{"compound": "Cu2 Hg1 S4 Ti1", "space_group": "I-42m", "method": "WC", "computed smallest direct gap [eV]": 0.455}
{"compound": "Al1 Ge2 Sb1", "space_group": "I-42d", "system": "-0.8% biaxial strain in the (001) plane", "method": "optB86b-vdW", "volume [Å³ per atom]": 26.9}